Calculated properties

elemental silicon-I, B_Si–S_Si pair, charge 0, spin 1/2, about C3v symmetry, nucleus: Si with 1 S at 2.33 Å and 3 Si at 2.34 to 2.37 Å, 4.37 Å from the atom with the most spin, mean of 3 alike | DD-PBE0 on HSE06 geometries (remark: probably depends on the cell's size; the isotropic part lacks core polarization) | ²⁹Si Fermi contact term -4.77 MHz | b(²⁹Si) (A∥ = a + 2b) -4.48 MHz
3C-carborundum, O_C–V_C pair, 3C polytype, charge +1, spin 1/2, about Cs symmetry, nucleus: Si with 4 C at 1.88 to 1.91 Å, 3.06 Å from the atom with the most spin, mean of 2 alike | DD-PBE0 on HSE06 geometries (remark: the isotropic part lacks core polarization) | ²⁹Si Fermi contact term -7.86 MHz | b(²⁹Si) (A∥ = a + 2b) -1.25 MHz
beta-trisilicon tetranitride, V_N–H_i pair, charge +1, spin 1/2, on the N site with 3 Si at a mean 1.73 Å, about Cs symmetry, nucleus: Si with 3 N at 1.69 to 1.71 Å, 3.1 Å from the atom with the most spin | r2SCAN on HSE06 geometries (remark: this charge is never the stable one; the isotropic part lacks core polarization) | ²⁹Si Fermi contact term -234 MHz | b(²⁹Si) (A∥ = a + 2b) -19.5 MHz
alpha-quartz silicon(IV) oxide, C_O–Ga_Si pair, charge 0, spin 1/2, about C1 symmetry, nucleus: Si with 3 O at 1.61 to 1.62 Å and 1 C at 1.83 Å, 1.83 Å from the atom with the most spin | DD-PBE0 on HSE06 geometries (remark: the isotropic part lacks core polarization) | ²⁹Si Fermi contact term 54.1 MHz | b(²⁹Si) (A∥ = a + 2b) -3.39 MHz
zinc-blende SiGe [F-43m], interstitial B, an ordered alloy, charge 0, spin 1/2, about Cs symmetry, nucleus: Si with 4 Ge at 2.37 to 2.40 Å, 5.5 Å from the atom with the most spin, mean of 2 alike | PBEsol on HSE06 geometries (remark: this charge is never the stable one; the isotropic part lacks core polarization) | ²⁹Si Fermi contact term -23.4 MHz | b(²⁹Si) (A∥ = a + 2b) -1.18 MHz